In2CuMnS4 (Amm2) | MACE-MPA-0 (machine-learned potential) | formation energy -0.47 eV/atom
Sc-Nb-Mn-Fe compound ScNbMnFe (F4̄3m, #216) | PBEsol | formation energy -0.09 eV/atom
Pt₂TeSe₆ (P3̄1m, #162) | optB88-vdW (remark: doubtful: it relaxed to a cell whose proportions differ from the given one's by over 8%) | formation energy -0.21 eV/atom
barium silver palladium antimonide (Ba₂Ag₂Pd₂Sb₃) (I4̄m2, #119) | HSE06 | formation energy -0.78 eV/atom
ZnCdSr₂O₂Se₂ (P3m1, #156) | HSE06 | formation energy -1.83 eV/atom
In₄Sc₄Te₇Se (R3m, #160) | PBEsol | formation energy -0.86 eV/atom
AgKGe₂H₆ (Pm, #6) | vdW-DF3-opt2 (remark: doubtful: it relaxed to a cell whose proportions differ from the given one's by over 8%) | formation energy 0.07 eV/atom
Rb₆O₂ClBr (Cmmm, #65) | PBEsol | formation energy -1.36 eV/atom
NiAgCu2 (P2/m) | PBEsol | formation energy 0.14 eV/atom
zirconium titanium germanide (Zr₂TiGe₆) (C222, #21) | r2SCAN | formation energy -0.46 eV/atom
niobium titanium carbide (Nb₄TiC₄) (I4/m, #87) | MACE-MPA-0 (machine-learned potential) | formation energy -0.67 eV/atom
copper zinc indium sulfide (Cu₂ZnIn₂S₅) (Cm, #8) | r2SCAN (remark: doubtful: it includes the strain energy of another functional's geometry) | formation energy -0.70 eV/atom
TaCoIr (Pmmm) | PBEsol | formation energy -0.45 eV/atom
calcium magnesium platinum germanide (Ca₂MgPt₄Ge₃) (P4̄m2, #115) | revTPSS | formation energy -0.78 eV/atom
Nb-Fe-Ni compound NbFeNi (Pma2, #28) | SOGGA | formation energy -0.20 eV/atom
Al₂Co₂Ir₂FeHf (P4̄m2, #115) | PBEsol | formation energy -0.58 eV/atom